| crystal | symmetry | case | experimental value | theory | result |
|---|---|---|---|---|---|
| SnSi3 | Pmn21 | on the lattice of GeSi3 | - | DFT-LDA | density of states within about 0.2 eV of the Fermi energy 0.038 states/eV per atom |
| Si2SO3 | C2 | - | - | r²SCAN+D3(BJ)-ATM | static dielectric constant 5 |
| NbVN2 | Imm2 | - | - | HSE12s | calculated band gap 0.0 eV |
| L12 Fe3Ga | - | - | Fe3Ga (Fm-3m): ordered moment = 2.18 μB (for Fe, 298 K, site D) | r²SCAN+SOC | density of states within about 0.2 eV of the Fermi energy 0.401 states/eV per atom; maximum local spin moment 2.552 μ_B; maximum absolute local orbital moment 0.048 μ_B |
| PtCu2Al4 | Cmmm | - | - | DFT (PBEsol) | average volume per atom 14 Å³ per atom |
| ScGe2InSe5 | P3m1 | - | - | rVV10 | incompressibility 36 GPa |
| ScSbS | P4/nmm | - | - | SOGGA | ΔHf -1.3 eV atom⁻¹ |
| AsP | P-3m1 | under 4 GPa | - | r²SCAN+D3(BJ) | lowest zone-center optical phonon frequency (negative if imaginary) 59.27 cm⁻¹ |
| L12 Pt3Pb | Pm-3m | - | - | BEEF-vdW | density of states within about 0.2 eV of the Fermi energy 0.313 states/eV per atom; Fermi velocity averaged over the Fermi surface 2.714 10⁵ m/s |
| CaBiPO6 | P312 | - | - | DD-RSH-CAM | calculated band gap 4.5 eV |
| Ta3P5 | Cmcm | +3% biaxial strain parallel to (010), zero out-of-plane strain | - | r2SCAN meta-GGA | mean distance to the closest neighbouring atom 2.460 angstrom; shortest Ta–neighbor distance in the first coordination shell 2.470 angstrom; longest Ta–X distance (X = first-shell neighbor) 2.560 angstrom |
| Mg3BN3 | P4/mmm | - | - | optB88-vdW | ΔHf -1.2 eV atom⁻¹ |